Computed values

ZnAl2Te4 in Fd-3m, No. 227; PET-MAD-S 1.6 (machine-learned potential); relative total energy (P-42m phase taken as zero): 71.22 meV per atom